Simulation summary

Q: What does ωB97M-V/SMD//B3LYP-D4 with no outer waters give for aqueous [ZrF(OH)2(H2O)4]⁺ (pentagonal bipyramidal, singlet)?
A: The Wiberg bond order from Zr to F is 0.68, the Wiberg bond order from Zr to hydroxide is 0.85, the lowest Wiberg bond order from Zr to water is 0.28 and the highest Wiberg bond order from Zr to water is 0.34.

Task: estimate the ωB97M-V/SMD//B3LYP-D4 with no outer waters result for aqueous [ZrF3(OH)(H2O)4] (dodecahedral, singlet).
Answer: Wiberg bond order from Zr to F 0.61, Wiberg bond order from Zr to hydroxide 0.74 and Wiberg bond order from Zr to water 0.25